Simulation summary

Within LAK, tetragonal Ba2 Cr1 Nb1 O1 S5 [I4mm] (remark: not the ground state) is found to have a calculated bandgap of 0.0 eV. rhombohedral Al1 Mo3 Ta1 W3 [R3] (cell parameters taken from TaNb$_{3}$Mo$_{3}$Al) was studied in DFT (PBEsol), where its calculated bandgap equals 0.0 eV. tetragonal ordered PbS$_{0.2}$Se$_{0.6}$Te$_{0.2}$ [I4mm] (uniaxial [001] strain of -2.25%) was studied in MN15-L, where its calculated bandgap equals 0.5 eV. monoclinic Ba1 O2 [C2/m] was studied in HSE06 hybrid DFT, where its calculated bandgap equals 3.9 eV. tetragonal Au3 Nb2 Ta1 [P4/mmm] was studied in HISS, where its calculated bandgap equals 0.0 eV. rhombohedral C1 Ge1 Zr2 [R3m] was studied in HISS, where its calculated bandgap equals 0.0 eV. Within HSE06 hybrid DFT, orthorhombic Ag1 Pt3 [Pmmm] is found to have a calculated bandgap of 0.0 eV. Within v2-sregTM, trigonal Mg3 Mn3 Se4 Te2 [P3m1] (remark: not the ground state) is found to have a calculated bandgap of 0.3 eV. rhombohedral Al4 As7 In4 N1 [R3m] was studied in N12, where its calculated bandgap equals 0.0 eV. rhombohedral Cd1 Cl6 Na2 Pb1 [R3] was studied in r²SCAN+D3(BJ), where its calculated bandgap equals 3.9 eV. Within DFT-LDA, cubic Fe1 Ga1 Pb1 [F$\bar{4}$3m] (remark: not the ground state) is found to have a calculated bandgap of 0.0 eV. Within DSH, tetragonal Ba2 Bi1 K2 Sb1 [P$\bar{4}$m2] ((100) plane strained biaxially by -2.25%) is found to have a calculated bandgap of 1.9 eV.